Calculated properties

Q: What does DFT-HSE06 give for molybdenum at the tantalum position (Mo$_{Ta}$) in yttrium tantalum niobium oxide (Y$_2$TaNbO$_8$) (Cm) (1 in 4) (remark: doubtful)?
A: The largest atomic spin magnetic moment is 0.512 μB.

Q: What does DFT-HSE06 give for AuAsO$_4$ (1 0 0) (I$\bar{4}$) (15.1 Å film)?
A: The calculated bandgap is 3.38 eV.

Task: estimate the DFT (LDA) result for phosphorus at the nitrogen position (P$_{N}$) (next to 6 Mo) in Mo$_6$Ti$_2$CN$_3$ (C2) (1 in 9).
Answer: electronic DOS in a window of about ±0.4 eV centered on the Fermi energy 0.510 states/eV per atom

Q: What does DFT-PBEsol give for a neutral gallium vacancy (V$_{Ga}$) (3-fold site) in Sr-Ga compound Sr$_5$Ga$_9$ (C2/m) (42-atom cell)?
A: The electronic DOS in a window of about ±0.4 eV centered on the Fermi energy is 0.439 states/eV per atom.

Q: What does DFT (LDA) give for the (1 0 0) surface plane of lanthanum tin oxide (LaSnO) (P4/nmm) (4.0 Å film) (remark: doubtful)?
A: The WF is 3.54 eV.

Task: estimate the MS-PBEl result for niobium at the iron position (Nb$_{Fe}$) (site 2 of 2) in iron disilicide (Cmce) (1 in 16).
Answer: net spin magnetisation per cell 1.001 μB and largest atomic spin magnetic moment 0.401 μB

Q: What does DFT-r2SCAN give for the (11$\bar{2}$0) surface plane of Ir-Cu compound IrCu$_3$ (R$\bar{3}$m) (6.5 Å film)?
A: The mean nearest-neighbour distance is 2.467 Å, the geometric slab thickness excluding atomic radii is 5.092 Å and the smallest interatomic separation is 2.409 Å.

Q: What does DFT-r2SCAN give for ordered Ge$_{0.25}$Si$_{0.75}$ (1 0 0) (Pmmn) (7.8 Å film, hydrogen-capped)?
A: The E$_{vac}$ − E$_{CBM}$ is 3.36 eV.

Task: estimate the DFT-r2SCAN result for the (11$\bar{2}$0) surface plane of cadmium mercury sulfide (Cd$_2$HgS$_3$) (P3m1) (4.1 Å film).
Answer: E$_{vac}$ − E$_{CBM}$ 3.94 eV

Task: estimate the vdW-DF2 result for the (1 0 0) surface plane of lanthanum platinum zinc silicide (LaPt$_2$ZnSi) (P4/nmm) (4.2 Å film) (remark: doubtful: it includes the strain energy of another functional's geometry).
Answer: E$_{surf}$ 0.80 J m⁻²

Q: What does DFT-PBEsol give for SnCuScSe$_2$Te (Cmcm)?
A: The electronic DOS in a window of about ±0.4 eV centered on the Fermi energy is 0.138 states/eV per atom.

Task: estimate the DFT-PBEsol result for Hf substituting for La (next to 2 As, 1 P and 3 Se) in La8As3PSe4 (R-3m) (1 in 16).
Answer: electronic DOS in a window of about ±0.4 eV centered on the Fermi energy 0.440 states/eV per atom